Computed values

Within r²SCAN+rVV10, fluorinated α-Al<sub>2</sub>O<sub>3</sub> (0001) slab, 15.3 bridging F per nm², 4.4 O per nm² replaced by 2 F each (surface area of 1.37 nm² per cell) (remark: a rebuilt layer, which a real surface needn't reach; from a provisional projection) is found to have a mean back-bond ICOHP before the modification step for surface aluminum that takes up 1 added F (only bonds to fluorine and oxygen that remain intact) of -4.59 eV and an ICOHP averaged over the intact back bonds from surface Al carrying 1 added F to its F and O neighbors, after modification of -4.83 eV.